Calculated properties

formula; case; theory; remark; segregation energy relative to a substitutional site in bulk Ru (negative = favorable segregation) [eV]
tantalum impurity at the (101̄2)[12̄10] symmetric tilt boundary in hexagonal close-packed ruthenium; most compressed Ru substitutional site, solute coverage 1/0.69 nm⁻²; DFT (r2SCAN); this method missed its lab check; 0.07